First-principles data

| Crystal | Space group | System | Theory | Remark | Result |
|---|---|---|---|---|---|
| Bi4As2S3 | P-3m1, No. 164 | Si in an interstitial position (Si(i)) | the study of a defect (r²SCAN+rVV10, against HSE06's band edges) | - | defect formation energy at mid-gap under the most favorable growth conditions -1.01 eV; formation energy of the interstitial with the Fermi level at midgap, referenced to the pure element -1.76 eV |
| (0001)-oriented In2TlPd2 surface | P-3m1, No. 164 | - | r2SCAN meta-GGA | on (0001), next to Pd | dissociation barrier of adsorbed H2S (r2SCAN) 0.26 eV; TS energy for H2S bond scission calculated with the r2SCAN meta-GGA -0.263 eV |
| Ta4Co3Se12 | P-1, No. 2 | - | r²SCAN+rVV10 | - | V/N 21 Å³/atom |
| (10-12)-oriented Ge3TeSe2 surface | P3m1, No. 156 | - | r²SCAN+D4 | - | γ_surf 0.3 J/m2 |
| ordered Mg0.25Cd0.25Zn0.5O | I-42m, No. 121 | - | r2SCAN meta-GGA | - | enthalpy of formation -1.8 eV per atom |
| Mn3FeCo4 | P4/mmm | - | r2SCAN meta-GGA | - | V/N 11 Å³/atom |
| (11-22)-oriented Mo4Nb3Ti2 surface | P-3m1, No. 164 | - | r2SCAN meta-GGA | - | workfunction 3.7 eV |
| Ti2Sc2O7 | C2/m, No. 12 | Cu at the Sc position (Cu(Sc)) | the study of a defect (r²SCAN, against HSE06's band edges) | - | defect formation energy at mid-gap under the most favorable growth conditions 1.16 eV |
| YCoBN | P4/nmm | - | r2SCAN meta-GGA | - | ρ 6.40 g/cm3; formation energy with respect to competing phases -6 meV per atom; cohesion energy 6.11 eV per atom; Fermi-level density of states 0.23 per eV per atom |
| (102)-oriented In2CdGeN4 surface | I-42m, No. 121 | - | the study of adsorption in HSE06 (starting from r²SCAN's structures) | at this coverage | hydrogen adsorption energy calculated with the HSE06 hybrid functional -1.42 eV |
| TiIn2O5 | Pnma, No. 62 | - | TASK | - | theoretical band gap 3.8 eV |
| (103)-oriented Ta2ZrC3 surface | Immm, No. 71 | - | r2SCAN meta-GGA | - | workfunction 3.3 eV |